DFT results

According to rev-vdW-DF2, Cl diffusion along the coincidence interface of Cu(111) with two sheets of graphene (near-coincidence match of 12:13 surface cells, in-plane rotation 16.1°, misfit accommodated by straining graphene -1.5% and -1.5%) (remark: the same calculation in r2SCAN missed its lab check; an idealized interface) has a migration energy of the Cl–vacancy pair on Cu sites along [-101] of 0.71 eV, a migration energy of the Cl–vacancy pair on Cu sites along [1-21] of 0.71 eV, an Em of the Cl interstitial/interstitialcy along [-101] of 0.23 eV and an Em of the Cl interstitial/interstitialcy along [1-21] of 0.23 eV.